DFT results

* BaAgP (I41md, #109): r²SCAN+rVV10 V_zz at the P nucleus -5.71 ×10²¹ V/m², (V_xx − V_yy)/V_zz at the P site 0.02
* Sc3Ni4Sn2 (P-3m1, #164): DFT-r2SCAN V_zz at the Sn nucleus -4.48 ×10²¹ V/m², (V_xx − V_yy)/V_zz at the Sn site 0.00
* ScPt2Si3 (C2/m): DFT-r2SCAN V_zz at the Sc nucleus 3.61 ×10²¹ V/m², (V_xx − V_yy)/V_zz at the Sc site 0.55, magnitude of e²qQ/h at the Sc site 19.2 MHz, highest NQR transition frequency for Sc 3.98 MHz
* RbPbMn2I8 (P-3, #147): r²SCAN+U+rVV10 V_zz at the Rb nucleus 0.01 ×10²¹ V/m², V_zz at the Pb nucleus -1.59 ×10²¹ V/m², (V_xx − V_yy)/V_zz at the Pb site 0.00, V_zz at the Mn nucleus -0.41 ×10²¹ V/m², (V_xx − V_yy)/V_zz at the Mn site 0.00, magnitude of e²qQ/h at the Mn site 3.30 MHz